DFT results

MgPb<sub>6</sub>Ge<sub>7</sub>O<sub>21</sub> (R-3) | r²SCAN+rVV10 | computed least direct gap: 3.56 eV